With vdW-DF3-opt1, we obtain for Cd$_{2}$YSnN (space group P4/mmm, #123) a D(E) averaged from about 0.2 eV below to about 0.2 eV above E$_{F}$ of 0.259 states/eV per atom.
Calculations on NaCuF$_{2}$ (space group R$\bar{3}$m, #166) with DFT-r2SCAN yield a formation enthalpy of -2.1 eV per atom.
Calculations on MgHg3S4 (space group P-43m) with DFT-r2SCAN yield a calculated direct gap E$_{g}$,dir of 0.775 eV.
Calculations on RbSrCO$_{3}$F (space group P$\bar{6}$m2, #187) ((10$\bar{1}$0) in-plane biaxial strain of +2%) with r²SCAN+D3(BJ)-ATM yield a lowest optical phonon frequency at Γ (imaginary shown as negative) of 81.78 cm⁻¹, an average ε$_{∞}$ of 2.293 and a n$_{avg}$ (long-wavelength limit, mean over directions) of 1.514.
Calculations on TiPtS$_{2}$Te$_{2}$ (space group P3m1, #156) with DFT-HSE06 yield a total magnetic moment per atom of 0.0 μ_B/atom.
With DFT-r2SCAN, we obtain for Pt4ZnCuAl2 (space group Cmmm) a D(E) averaged from about 0.2 eV below to about 0.2 eV above E$_{F}$ of 0.203 states/eV per atom, a Hill shear modulus of 87.07 GPa, an isotropic Young's modulus in the Voigt–Reuss–Hill (VRH) scheme of 229.7 GPa, a VRH Poisson's ratio of 0.319, a speed of sound (longitudinal, polycrystalline) of 4.787 km s⁻¹ and a speed of sound (shear waves, polycrystal) of 2.466 km s⁻¹.
Calculations on ZrSnSe$_{4}$ (space group C2/m, #12) (constrained to the ZrTiSe$_{4}$ lattice) with rVV10 yield a lowest optical phonon frequency at Γ (imaginary shown as negative) of 29.15 cm⁻¹.
Calculations on TaCoIr$_{2}$ (space group I$\bar{4}$m2, #119) with DFT-r2SCAN yield a formation enthalpy of -0.4 eV per atom.